First-principles data

compound, system, theory, remark, result
monoclinic HfO2, "complex of tin on the hafnium site and carbon on the oxygen site (Sn_Hf–C_O), charge +2, at a 3-fold site of O, C1 symmetry, local vibrational mode: the 2nd highest of 3", PBEsol at r²SCAN's lattice, "its lab check passed, but had no case like this", mode frequency (harmonic) 942 1/cm
a-SiO2 with 4.1 surface OH sites per nm², "band of the antisymmetric deformation of CH3 bonded to Si (4 modes per cell) at the reacting site after the step O-H* + SiMe3Cl → O-SiMe2Cl* + CH4, cell area 1.5 nm²", rev-vdW-DF2, "such values missed their lab check in r2SCAN+rVV10; one small patch, and a learned potential made the glass; the product may have lower forms", harmonic band position averaged over modes with intensities as weights 1399 1/cm